Calculations on tetragonal niobium dioxide [I4_1/amd] (in the TiO2 lattice) with PBEsol yield a DOS near E_F (about ±0.2 eV) of 0.248 states/eV per atom.
With PBEsol, we obtain for orthorhombic Al1 Cu1 Rh1 [Imma] (P = 12 GPa) a DOS near E_F (about ±0.2 eV) of 0.438 states/eV per atom.
With revPBE, we obtain for hexagonal Au1 Ge2 Ni1 Pd2 [P-6m2] a DOS near E_F (about ±0.2 eV) of 0.518 states/eV per atom.
With LDA, we obtain for high-temperature cubic Ni3Sn a DOS near E_F (about ±0.2 eV) of 0.718 states/eV per atom and a mean carrier speed at the Fermi energy of 4.611 10⁵ m/s.
With PBE, we obtain for hexagonal Al2 P3 Sc1 [P-6m2] a DOS near E_F (about ±0.2 eV) of 0.184 states/eV per atom.
With PBEsol, we obtain for TaInSe2 [P-6m2] (on the lattice of TaInS2) a DOS near E_F (about ±0.2 eV) of 0.286 states/eV per atom and a mean carrier speed at the Fermi energy of 3.808 10⁵ m/s.
With SCAN, we obtain for monoclinic Se4 Sn1 Ti1 [P2/m] a DOS near E_F (about ±0.2 eV) of 0.260 states/eV per atom.
Calculations on hexagonal B1 La1 Pt3 [P6/mmm] (+0.8% (0001) biaxial strain) with PBE yield a DOS near E_F (about ±0.2 eV) of 0.424 states/eV per atom, an E_strained − E_unstrained of 2.253 meV atom⁻¹ and an average in-plane stress (tensile positive) of 1.954 GPa.